Computed values

cleavage of hydrogen from surface-bound AlHI, with AlI and H both staying adsorbed, on Al₃Ta(110) terminated by aluminum
functional: RPBE//rev-vdW-DF2
remark: this method puts whole depositions too far uphill; the surface itself rearranges
reaction energy (each species adsorbed separately): 0.62 eV

loss of one F atom from adsorbed CF₂CCHCCF to the surface, forming CCCHCCF₂* and F*, on Al-terminated CuAl₂(001) (θ phase)
functional: optB88-vdW//rev-vdW-DF2
remark: not checked against measurements
reaction energy (each species adsorbed separately): -2.02 eV

Si(100)-(2×1):F with one F on each dimer atom, etch step F(g) → F (on its neighbour Si), with the surface's Si-Si parted (the first reaction of F• near the Si-Si back bond of (*Si)2(*SiF)SiF), in-plane supercell area: 1.18 nm2
functional: HSE06-D3(BJ)//r²SCAN+rVV10 with a ωB97M-V cluster correction
remark: not checked against measurements
reaction energy (from the separated reactants to the product): -3.21 eV

(0001) surface of ruthenium carrying 1.0 F per nm² on the terrace, etch step *RuOF + *F → RuOF2(g) (the Ru is an adatom, and takes F from the terrace), in-plane supercell area: 1.01 nm2
functional: r²SCAN+rVV10
remark: not checked against measurements
reaction energy (to the adsorbed products, before desorption): 0.15 eV

reaction PtCl2(CO)2* + Si* → PtCl(CO)2* + SiCl* on Si-terminated PtSi(011) (axes b < a < c)
functional: optB88-vdW//rev-vdW-DF2
remark: this method puts whole depositions too far uphill; a pose with a barely broken bond is lower; a bond is so stretched that an adsorbate may be little more than its pieces
reaction energy (each species adsorbed separately): -1.03 eV

elementary step MoO(acac)* → MoO* + acac* over the Mo(110) slab, acac: acetylacetonate
functional: optB88-vdW//rev-vdW-DF2
remark: this method puts whole depositions too far uphill
reaction energy (each species adsorbed separately): 0.51 eV

decomposition of adsorbed SiH₃N(C(CH₃)(NCH(CH₃)₂))(CH(CH₃)₂) to adsorbed N,N'-diisopropylacetamidinate and adsorbed SiH₃ on Co(0001), iPr-amd: N,N'-diisopropylacetamidinate
functional: optB88-vdW//rev-vdW-DF2
remark: not checked against measurements
reaction energy (each species adsorbed separately): -1.94 eV

cleavage of fluorine from surface-bound MoF₃, with MoF₂ and F both staying adsorbed, on Mo₃Si(110) terminated by silicon
functional: RPBE//rev-vdW-DF2
remark: this method puts whole depositions too far uphill
reaction energy (each species adsorbed separately): -0.26 eV

SiBr₂CH₃(ads) → CH₃(ads) + SiBr₂(ads) on TaSi₂(101̄2) with Si termination
functional: RPBE//rev-vdW-DF2
remark: not checked against measurements
reaction energy (each species adsorbed separately): 0.19 eV

clean W(110) surface, reaction Ru(tmm)(CO)3 → Ru(CO)3* + tmm* (Ru(tmm)(CO)3 = tricarbonyl(trimethylenemethane)ruthenium), 1.13 nm² periodic slab model
functional: r²SCAN+rVV10
remark: not checked against measurements
reaction energy (from the separated reactants to the adsorbed products, with the surface annealed): -6.42 eV

elementary step Si₃H₈* → SiH₃SiHSiH₃* + H* on the Si-terminated (210) surface of TiSi (cell with b < c < a)
functional: optB88-vdW//rev-vdW-DF2
remark: not checked against measurements; an adsorbate has partly split
reaction energy (each species adsorbed separately): -0.06 eV

organosilicate glass (SiCOH) with two methyl groups to three Si (modelled as Si27C18O45H54), reaction Si-O + HF → Si-F + H-O of one molecule with one Si-O bond, at one 1.63 Å bond picked for a low transition state, with the attacked Si bonded to 3 O and 1 C, and the leaving O to 2 Si at an angle of 134° to the bond
functional: PBE0-D3(BJ) on r²SCAN+rVV10 geometries
remark: the same calculation in r2SCAN+rVV10 missed its lab check on reaction energies; the glass is a bond-switching model
reaction energy (from the free gas and the empty glass, negative if favourable): -0.28 eV

amorphous SiO₂ with 4.1 OH/nm², reaction O-H* + Ru(tmm)(CO)3 → O-Ru(CO)3(tmm·H)* (Ru(tmm)(CO)3 = tricarbonyl(trimethylenemethane)ruthenium) at a full inhibitor layer of trimethoxy(phenyl)silane (bound by SiPh(OMe)3 + H* → SiC8H11O2* + CH4O; 2.1 per nm²), less one molecule per cell,, 1.45 nm² periodic slab model
functional: optB88-vdW//r²SCAN+rVV10
remark: not checked against measurements; one patch of a glass that a learned potential made; the reference layer relaxed to a lower form; the slab has a lower form
reaction energy (from the separated reactants to the adsorbed products): -0.86 eV

amorphous WO₃ with 4.1 × 10¹⁴ OH/cm² (model of W native oxide), reaction O-H* + Hf(NMe2)4 → O-Hf(NMe2)3* + HNMe2 (with further changes of bonds; Hf(NMe2)4 = tetrakis(dimethylamido)hafnium), 1.46 nm² periodic slab model
functional: rev-vdW-DF2//r²SCAN+rVV10
remark: not checked against measurements; includes a surface proton's move; one patch of a glass that a learned potential made; other bonds change too
reaction energy (from the separated reactants to the separated products): -3.07 eV

IrCl(CO)₃(a) + Zn(C₂H₅)(a) → Zn(C₂H₅)Cl(a) + Ir(CO)₃(a) on an Ir(111) surface
functional: optB88-vdW//rev-vdW-DF2
remark: this method puts whole depositions too far uphill; a bond is so stretched that an adsorbate may be little more than its pieces
reaction energy (each species adsorbed separately): -0.01 eV

amorphous Hf2Si2O5N2, reaction Hf-N + NH3 → Hf-NH2 + H-N of one molecule with one Hf-N bond, at one 2.38 Å bond picked as typical, with the attacked Hf bonded to 4 O and 2 N, and the leaving N to 2 Si and 2 Hf at angles of 94°, 96° and 141° to the bond
functional: PBE0-D3(BJ) on r²SCAN+rVV10 geometries
remark: the same calculation in r2SCAN+rVV10 missed its lab check on reaction energies; a learned potential made the glass; other bonds change too; the search is unsure in glasses with a metal
reaction energy (from the free gas and the empty glass, negative if favourable): 0.56 eV

elementary step RuCl₂(CO)* → RuCl(CO)* + Cl* on the Ru/Si-terminated (110) surface of RuSi in the CsCl structure type
functional: RPBE//rev-vdW-DF2
remark: this method puts whole depositions too far uphill
reaction energy (each species adsorbed separately): 0.13 eV

decomposition of surface-bound CCHCHCHCO to surface-bound CCHCHCHC and oxygen adatom on Rh(111)
functional: RPBE//rev-vdW-DF2
remark: not checked against measurements
reaction energy (each species adsorbed separately): -0.29 eV

the reaction SiBrI2* → SiI2* + Br* on Si-terminated C54-TiSi2(111)
functional: rev-vdW-DF2
remark: not checked against measurements
reaction energy (each species adsorbed separately): -0.07 eV

the reaction Ni(CH3N(CH3)CHCH(CH3)O)* → Ni* + CH3N(CH3)CHCH(CH3)O* on Ni/Si-terminated NiSi(111)
functional: r²SCAN+rVV10//rev-vdW-DF2
remark: this method puts whole depositions too far uphill
reaction energy (each species adsorbed separately): -0.19 eV

the reaction cyclo[CH(SiCl2)CHCHCHCH]* → (Cp)* + SiCl2* on Si-terminated tetragonal MoSi2(112)
functional: r²SCAN+rVV10//rev-vdW-DF2
remark: not checked against measurements; the surface itself rearranges
reaction energy (each species adsorbed separately): 0.61 eV

surface reaction Al(CH₂CHCH₂)(CH₃)_ads → Al(CH₂CHCH₂)_ads + CH₃_ads at the Al/Ir-terminated (110) surface of IrAl
functional: r²SCAN+rVV10//rev-vdW-DF2
remark: this method puts whole depositions too far uphill
reaction energy (each species adsorbed separately): 0.52 eV

clean Si(001)-2×1, strained by +3.0% in its plane, with its top layer of P, reaction 2 P (top layer) → P2(g) + a dimer vacancy (desorption of a group V dimer) at the two atoms of one dimer (bare P and bare P), 2.51 nm² simulation cell
functional: RPBE//r²SCAN+rVV10
remark: not checked against measurements; for the first to leave a perfect terrace
reaction energy (to the separated products): 4.46 eV

surface reaction Ti(NH₃)Br₂_ads → TiBr₂_ads + NH₃_ads at the N/Ti-terminated (100) surface of TiN
functional: r²SCAN+rVV10//rev-vdW-DF2
remark: this method puts whole depositions too far uphill
reaction energy (each species adsorbed separately): 0.03 eV

bare amorphous HfO2, reaction MoCl5 → MoCl4* + Cl*, 1.19 nm² cell
functional: HSE06-D3(BJ)//r²SCAN+rVV10
remark: not checked against measurements; one patch of a glass that a learned potential made
reaction energy (from the separated reactants to the adsorbed products, with the surface annealed): -4.25 eV

Si0.5Ge0.5(100), with OH on each dimer's Si and H on its Ge, on alternate sides of the row, reaction Ge-H* + SiMe3(NMe2) → Ge-SiMe3* + HNMe2 (SiMe3(NMe2) = (dimethylamino)trimethylsilane), 1.22 nm² periodic slab model
functional: ωB97M-V//r²SCAN+rVV10
remark: not checked against measurements; one random arrangement of the alloy
reaction energy (from the separated reactants to the adsorbed products): -0.74 eV
reaction energy (from the separated reactants to the separated products): -0.04 eV
desorption energy of the gaseous product: 0.70 eV

reaction AlH(Cp)* → Al(Cp)* + H* on Al-terminated γ-TiAl(110)
functional: optB88-vdW//rev-vdW-DF2
remark: this method puts whole depositions too far uphill
reaction energy (each species adsorbed separately): -0.39 eV

the reaction AlH(dmap)* → Al(dmap)* + H* on Al/Ni-terminated NiAl(110), dmap: 1-dimethylamino-2-propoxide
functional: optB88-vdW//rev-vdW-DF2
remark: this method puts whole depositions too far uphill
reaction energy (each species adsorbed separately): 0.12 eV

the reaction HCN* → CN* + H* on Si-terminated ZrSi2(021) (axes c < a < b)
functional: r²SCAN+rVV10//rev-vdW-DF2
remark: not checked against measurements
reaction energy (each species adsorbed separately): -0.19 eV

elementary step CH₃OH* → CH₃O* + H* on β-Mo₂N(001) (Mo/N termination)
functional: r²SCAN+rVV10//rev-vdW-DF2
remark: not checked against measurements
reaction energy (each species adsorbed separately): -0.76 eV

adsorbate-free wurtzite ZnO(101̄0), ligand transfer O* + BBr3 → O-BBr2* + Br*, which hands Br to a top Zn atom (originally bonded to 3 O), in-plane supercell area: 1.34 nm2
functional: RPBE//r²SCAN+rVV10
remark: not checked against measurements
reaction energy (from the separated reactants to the product): -2.00 eV

the reaction CH2CHCH2* → CH2CHCH* + H* on Si-terminated CoSi2(111) precovered with 16.1 Si per nm², 1.12 nm² cell
functional: optB88-vdW//rev-vdW-DF2
remark: not checked against measurements
reaction energy (each species adsorbed separately): 0.10 eV